{"formula": "Si dangling bond (backed by three O) with B in place of the Si near the interface of nitrided SiO2 on Si(001)", "case": "at a depth of 5.9 Å in amorphous SiO2 from interface 1", "xc": "r2SCAN", "remark": "one site in one model; not checked against measurements", "passivation reaction energy (negative if exothermic) exchanging atoms with α-rhombohedral B and Si (Fermi level at mid-gap of Si) [eV]": -1.06}
{"formula": "B-for-Si substitution at a Si dangling bond with three N back-bonds near the interface of Si3N4 on polar Al0.25Ga0.75N surfaces", "case": "amorphous Si3N4 on Al0.25Ga0.75N(000-1) (N face), interface no. 2, 1.0 Å from the interface into the Si3N4", "xc": "HSE06", "remark": "one site in one model; not checked against measurements", "passivation reaction energy (negative if exothermic) exchanging atoms with α-rhombohedral B and Si (Fermi level at mid-gap of Al0.25Ga0.75N) [eV]": 0.51}